Calculations on a Zn atom (bonded to 4 O at 1.98 to 2.10 Å) in amorphous In-Ga-Zn oxide (In:Ga:Zn = 2:1:2) (defect-free, quenched sample 6) with r2SCAN with semicore states (remark: such values missed their lab check; a learned potential made the glass) yield a nuclear quadrupole coupling constant C_Q of ⁶⁷Zn of 7.4 MHz. Calculations on an ordered monolayer of the silanetriol C11H27NO3Si (O-H* + R-Si(OH)3 → O-Si(OH)2R* + H2O, R = 11-aminoundecyl) on (0001) face of 4H-SiC fully covered with OH, one on each surface Si atom with optB88-vdW on rev-vdW-DF2 geometries (remark: not checked against measurements; on the hexagonally stacked one of this polytype's two terraces; the silanes aren't cross-linked; a small difference, which magnifies errors) yield a grafting energy per additional molecule between grafting densities of 3.49 and 4.07 nm⁻² (negative = favourable) of -2.1 eV and a grafting energy per additional molecule between grafting densities of 4.07 and 4.88 nm⁻² (negative = favourable) of 1.5 eV. With r2SCAN on HSE06 geometries, we obtain for a complex of Hf-site Nb and O-site S in m-hafnium oxide (charge -1, spin 1, on the O site with 3 Hf at a mean 2.08 Å, about C1 symmetry, nucleus: Nb with 6 O at 2.16 to 2.25 Å and 1 S at 2.34 Å, part of the defect and with the most spin) (remark: not checked against measurements) a ⁹³Nb quadrupolar coupling constant (C<sub>Q</sub>) of 62.7 MHz. Calculations on the reaction MoO2I2* + B* → MoO2I* + BI* on Mo(321) precovered with 16.2 B per nm² (1.11 nm² cell) with harmonic transition-state theory on r2SCAN+rVV10//rev-vdW-DF2 (remark: the same calculation in rev-vdW-DF2 missed its lab check on clean surfaces' barriers; it may split as it lands; the search may have missed a lower arrangement of the layer; may be too fast, as any rise to the separated fragments isn't counted) yield a log10 of the forward rate constant in s⁻¹ at 200 °C, per site at unit coverages of 4.8, a log10 of the forward rate constant in s⁻¹ at 300 °C, per site at unit coverages of 6.3 and a log10 of the forward rate constant in s⁻¹ at 400 °C, per site at unit coverages of 7.3. With r2SCAN-D4/SMD//B3LYP-D4, we obtain for the aqueous cleavage of the Si-O bond of Si(OH)2-O in the ring Si(OH)2O(SiH2O)4 (a cluster model of SiO2) by two HF (with 3 extra water molecules treated explicitly, 1 mol L⁻¹ preassembled etchant, via an associative pathway) (remark: this method missed its lab check) a maximum Gibbs energy rise from the reactants or any minimum to a later transition state at 25 °C of 44.2 kJ mol⁻¹ and a common logarithm of the transition-state theory (TST) rate per bond per second with 1 molar pre-associated etchant at 25 °C of 5.1. With LAK on r2SCAN geometries, we obtain for an In atom (bonded to 6 O at 2.11 to 2.52 Å) in amorphous InGaZnO_x (In/Ga/Zn molar ratio 3/2/1) (pristine, quenched model 3) (remark: such values missed their lab check, which had only other elements; a learned potential made the glass) a ¹¹⁵In nuclear quadrupole coupling constant (C_Q) of 194 MHz. With rev-vdW-DF2, we obtain for the band of the torsion of OH bonded to Sn (one mode per cell) at the reacting site before the step Sn-O-H* + HfCl4 → Sn-O-HfCl3* + HCl (earlier: SnCl4 binds at O-H and loses Cl as HCl, then H2O replaces the grafted group's Cl with OH, releasing HCl (three times)) on α-cristobalite SiO<sub>2</sub>(101) slab bearing 4.9 single silanols (≡Si-OH) per square nanometer of surface (1.6 nm² supercell) (remark: such values missed their lab check in r2SCAN+rVV10; less sure, as it couples to atoms that were held) a harmonic frequency of 384 cm-1. With PBEsol on HSE06 geometries, we obtain for a complex of Zr-site Sc and an interstitial H atom in monoclinic zirconia (charge +1, spin 1/2, about C1 symmetry, nucleus: Zr with 7 O at 2.02 to 2.29 Å, 2.18 Å from the atom with the most spin) (remark: a lower, rearranged state exists; the isotropic part is numerically unsure by about 3 MHz; the isotropic part lacks core polarization) an isotropic component of the ⁹¹Zr hyperfine tensor of 7.38 MHz. Calculations on an In atom (bonded to 6 O; 3.78 Å from the defect) at interstitial H (charge -1; as a hydroxyl; nearest metals In at 2.6 Å, In at 2.8 Å, In at 2.8 Å, In at 2.8 Å and In at 3.2 Å) in indium zinc oxide (amorphous, 2 In per 1 Zn) with DFT-r2SCAN (remark: not checked against measurements; a learned potential made the glass; it may ionize in a larger cell; metals trap two of the electrons, and in HSE06 such forms are almost never as stable as charge +1; includes a lasting rearrangement of the glass; without the cell's charged background, about 0.2 eV higher per unit of positive charge; with the core hole its sign may differ) yield an initial-state In 1s binding energy relative to the average for indium in the defect-free film of -0.22 eV and a change in the atom's initial-state In 1s binding energy on introducing the defect of -0.13 eV. With DFT-HSE06, we obtain for a Ga vacancy near the interface of pseudomorphic Al0.25Ga0.75N on GaN(0001) (1.0 Å into the GaN from interface 1, the Ga face, (0001), of GaN against Al0.25Ga0.75N, at a site bonded to 4 N) (remark: one site in one model; shallow levels aren't counted; the defect moves or rebonds away from this site) an equilibrium trap charge state with the Fermi level at E<sub>v</sub> of GaN of 3 e and a most stable defect charge when the Fermi energy is at the bottom of the GaN conduction band of -3 e. Calculations on Ga-site Ta in ZB gallium arsenide (net spin moment: 0 μB for charge +2, 1 μB for charge +1) with DD-r2SCAN (remark: such values missed their lab check) yield a reorganization energy in charge state +2, from the optimized geometry of charge state +1 of 0.11 eV, a mean number of phonons emitted (Huang–Rhys factor) on relaxing in charge state +2 from the charge +1 geometry of 5.0, a ħΩ (charge +2, +2/+1 configuration coordinate) of 21 meV, a reorganization energy in charge state +1, from the optimized geometry of charge state +2 of 0.11 eV, a mean number of phonons emitted (Huang–Rhys factor) on relaxing in charge state +1 from the charge +2 geometry of 4.9 and a ħΩ (charge +1, +2/+1 configuration coordinate) of 22 meV. Calculations on a (0001) slab of GaN in the wurtzite structure between the NbO<sub>2</sub> faces of shorted SrNbO<sub>3</sub>(001) electrodes (8 cation planes thick, cubic perovskite SrNbO3 strained to fit the film, single domain, planes counted from the interface that the polarization points away from) with r2SCAN+rVV10 (remark: not checked against measurements; an interface reacted) yield a N(E<sub>F</sub>) in cation plane 7 of 0.00083 per eV per cation and a N(E<sub>F</sub>) in cation plane 8 of 0.0049 per eV per cation. Calculations on SiCl<sub>4</sub>* → SiCl<sub>3</sub>* + Cl* on Si-terminated IrSi(011) (b < a < c) with 7.6 Si nm⁻² preadsorbed (1.57 nm² surface supercell) with rev-vdW-DF2 (remark: this method missed its lab check on clean surfaces' barriers; the saddle is mainly another motion than the bond's breaking) yield an activation energy (E<sub>a</sub>) relative to the adsorbed reactant state of 0.39 eV and an E<sub>TS</sub> − E(gas-phase reactant) of -0.04 eV. Calculations on the etch step *Ga + *OH + HF(g) → *Ga-F + H2O(g) (HF turning OH into H2O, with its F going to Ga; once the site has reacted with 1 HF) on bare amorphous InGaZnO4 (1.16 nm² cell) with r2SCAN+rVV10 (remark: one patch of a glass that a learned potential made; the reference surface relaxed to a lower form) yield a new gallium–fluorine bond length in the product of 2.02 Å. Calculations on Cu at the coincidence interface of Rh(111) with two sheets of graphene (substituting on the most open Rh site, one solute atom per 0.81 nm², matched at 13:16 surface cells, rotated by 13.9°, graphene strained by -1.6% and -1.6%) with r2SCAN+rVV10 (remark: not checked against measurements; an idealized interface, with no sites tried inside the graphene) yield a segregation energy relative to a substitutional site in bulk Rh (negative = favorable segregation) of -0.37 eV. Calculations on vacancy-assisted vanadium migration in orthorhombic dimolybdenum carbide [Pbcn, orthorhombic] (Mo-site substitution plus Mo vacancy, a < c < b cell convention, element-rich limits at the elemental phases or spontaneous vacancy onset, ignoring other compounds) with DFT-r2SCAN (remark: this method missed its lab check; a structure wasn't relaxed in its final electronic state; diffusion in real samples may be far faster) yield an activation energy of diffusion with equilibrium vacancies, Mo-rich of 5.05 eV and an activation energy of diffusion with equilibrium vacancies, C-rich of 4.79 eV. Calculations on H interstitial in an amorphous In-Mg mixed oxide (In:Mg = 5:1 by moles of metal) (simulation cell of 145 atoms, sample ID 5) with DFT-HSE06 (remark: a learned potential made the glass; not checked against measurements; the RPA puts such levels lower in energy) yield a (+1/-1) CTL below the CBM (minimum-energy site for each charge, hydridic H only at -1) of -1.27 eV and a (+1/-1) charge transition level below the conduction band minimum, between the most stable site of each charge state of -1.05 eV. With r2SCAN+rVV10//rev-vdW-DF2, we obtain for the reaction CH3NC(CH3)NC* → CH2NC(CH3)NC* + H* on Co(0001) (remark: not checked against measurements) an energy change of the surface reaction, each species adsorbed on its own of -0.23 eV. With DFT-HSE06, we obtain for Al-site Hf in cubic Ga<sub>3</sub>AlP<sub>4</sub> [P-43m, cubic] (atomically ordered alloy, each species in equilibrium with its pure elemental phase) (remark: a hybrid suits this metal reservoir poorly; not checked against measurements) a formation energy (E<sub>F</sub> = E<sub>g</sub>/2) of 1.10 eV, a thermodynamically stable charge state at E<sub>F</sub> = E<sub>VBM</sub> + E<sub>g</sub>/2 of 1 e, a defect formation energy of the +1 charge state for E<sub>F</sub> at the valence band edge of -0.04 eV, a defect formation energy of the 0 charge state for E<sub>F</sub> at the valence band edge of 1.64 eV and a defect formation energy of the -1 charge state for E<sub>F</sub> at the valence band edge of 3.86 eV. With LAK with a full core hole on r2SCAN geometries, we obtain for an O atom (neighbours In at 2.07 Å (which has 5 O), In at 2.16 Å (5 O), In at 2.21 Å (6 O), Zn at 2.37 Å (6 O)) in amorphous InGaZnO_x (In/Ga/Zn molar ratio 2/1/3) (no defects, quench #2, broadening = 1 eV, energy calibrated to expt. ZnO peak) (remark: not checked against measurements; a learned potential made the glass) an O K-edge XAS peak cross-section (1st of 4 peaks) of 0.79 Mb, a X-ray absorption cross-section σ at the 2nd of 4 O K-edge peaks of 0.96 Mb, an O K-edge absorption cross section at the 3rd of 4 peaks of 0.59 Mb and a σ<sub>abs</sub> at the 4th of 4 O K-edge maxima of 0.36 Mb. Calculations on the gas-phase silylation Ni(tmeda)Cl2 + SiH4 → Ni(tmeda)(SiH3)Cl + HCl (tmeda: tetramethylethylenediamine) with ωB97X-D3(BJ) yield an entropy of activation at 298 K with respect to the free reactants (singlet channel, 1 bar standard state) of -171.1 J/(mol K) and a zero-point vibrational energy contribution to the enthalpy of activation from separated reactants along the singlet path of 4.7 kJ mol⁻¹. With r2SCAN on HSE06 geometries, we obtain for a complex of Ga-site Be and an interstitial H atom in beta-gallium oxide [C2/m, monoclinic] (charge +1, spin 1/2, on the Ga site with 4 O at a mean 1.84 Å, about C1 symmetry, nucleus: Ga with 4 O at 1.81 to 1.93 Å, 1.93 Å from the atom with the most spin) (remark: the isotropic part lacks core polarization; in a test radical the isotropic part was over 25% off the all-electron value) an A<sub>iso</sub>(⁶⁹Ga) of -67.8 MHz and an axial hyperfine coupling constant b of ⁶⁹Ga (with A∥ = a + 2b) of -1.38 MHz. Calculations on a Ga atom (bonded to 5 O; 3.42 Å from the defect) at an O vacancy (charge 0; the missing O was bonded to 3 Ga; nearest metals Ga at 1.5 Å, In at 2.2 Å, Ga at 2.8 Å, Ga at 2.9 Å and Ga at 3.4 Å) in amorphous In-Ga oxide (In:Ga = 1:2) with LAK on r2SCAN geometries (remark: such values missed their lab check; a learned potential made the glass) yield a C_Q(⁷¹Ga) of 17.8 MHz. With r2SCAN+rVV10, we obtain for polar orthorhombic (Pca21) Hf0.5Zr0.5O2 with C on 1.56% of the anion sites and compensating vacancies on 1.56% of the O sites (stress-free, one quasi-random Hf16Zr16CO62 cell) (remark: not checked against measurements) a bulk modulus (Voigt–Reuss–Hill average) of 223 GPa and a polycrystalline shear modulus in the Hill approximation of 107 GPa. Calculations on a free-standing (110) film of 4 cation layers cut from rutile (P42/mnm) GeO2 (2×1 cell, with 2 HCl taken up on each face per 36 Å² cell) with r2SCAN+rVV10 (remark: not checked against measurements; sensitive to the arrangement of H; the k-mesh can miss a band edge) yield a VBM depth below the mean vacuum level of the two faces of 6.29 eV, a χ (mean of both faces) of 5.14 eV and a calculated bandgap (counting any surface states) of 1.14 eV. With HSE06 ΔSCF, we obtain for an N atom (bonded to 3 Si at 1.78 to 1.80 Å; 2.8 Å from the defect's centre; 1.0 Å into the 4H-SiC from the interface at the C face (000-1) of 4H-SiC) at interstitial H (charge -1; 0.5 Å into the amorphous SiO2 from the interface at the C face (000-1) of 4H-SiC) in a stack of nitrided SiO<sub>2</sub>/4H-SiC (polar faces) (remark: atoms' shifts narrowly missed their lab check; one small model of the interface; its carriers may lie in a trap of the stack's own; the H stays a proton, with its electrons on the stack's own atoms) a ΔE<sub>B</sub>(N 1s) relative to the same atom in the defect-free system of -0.63 eV. Calculations on In_Ru in a-Ru<sub>70</sub>Ta<sub>30</sub> (mean value over the sites sampled) with RPBE on r2SCAN geometries (remark: not checked against measurements; a learned potential made the glass) yield an E<sub>sub</sub> with μ_In and μ_Ru set to the bulk elements of 1.00 eV. With harmonic transition-state theory on rev-vdW-DF2, we obtain for Ir(100): cyclo[C(CH<sub>2</sub>CH<sub>3</sub>)CH<sub>2</sub>CH<sub>2</sub>CH<sub>2</sub>CH<sub>2</sub>]* → cyclo[C(CH<sub>2</sub>CH<sub>3</sub>)CH<sub>2</sub>CH<sub>2</sub>CH<sub>2</sub>CH]* + H* (remark: this method missed its lab check on barriers) a log10 of the forward rate constant in s⁻¹ at 200 °C of 11.4, a log10 of the forward rate constant in s⁻¹ at 300 °C of 11.7, a log10 of the forward rate constant in s⁻¹ at 400 °C of 11.9 and a log10 k<sub>b</sub> (s⁻¹ per site, unit coverages) at 300 °C of 4.3. With ωB97M-V/C-PCM//B3LYP-D4, we obtain for the aqueous cleavage of the Si-Si bond of Si(OH)3-Si(SiH3)(GeH3)2 (a cluster model of SiGe) by HF (3 further explicit waters, etchant at 1 mol/L, associative path) (remark: this method missed its lab check) a maximum Gibbs energy rise from the reactants or any minimum to a later transition state at 25 °C of 66.8 kJ mol⁻¹ and a log10 of the per-bond transition state theory rate in s⁻¹ at 25 °C in 1 M etchant of 1.1. With LAK ΔSCF on r2SCAN geometries, we obtain for a Ga atom (neighbours O at 1.85, 1.89, 1.92, 2.03 and 2.30 Å; nearest metal Ga at 2.92 Å) in amorphous InGaZnO_x (In/Ga/Zn molar ratio 1/2/1) (pristine, quenched model 8) (remark: not checked against measurements; a learned potential made the glass) a Ga 2p binding energy relative to the average for gallium in the defect-free film of 0.31 eV. With RPBE ΔSCF on r2SCAN+rVV10 geometries, we obtain for an S atom (in FS; bonded to F, and to 4 Ta of the surface) of reacted SF6 (split into FS (on Ta) and 5 × F (on Ta)) on clean Ta(110) surface (adsorbate coverage of 0.81 per nm²) (remark: not checked against measurements; other products may be lower) a S 2p3/2 BE shift from S with 6 bonded F neighbors in SF<sub>6</sub> vapor (WF of the adsorbate-free surface added) of -11.70 eV. Calculations on a ferroelectric o-phase (Pca21) HfO<sub>2</sub> (001) layer between two grounded Mo (110) contacts (8 cation planes thick, bcc Mo strained to fit the film, abrupt single-domain model, polarization counted from cubic fluorite, with 1/2 N added for each outermost cation at its top interface, polarized toward the top interface) with RPBE on r2SCAN+rVV10 geometries (remark: the same calculation in HSE06 missed its lab check) yield an electron barrier height for polarization directed away from the interface of 1.74 eV, an electron SBH at the interface on the head side of the polarization vector of 1.71 eV, a hole injection barrier at the electrode from which the polarization points away of 2.81 eV and a p-type SBH (polarization into the interface) of 2.84 eV.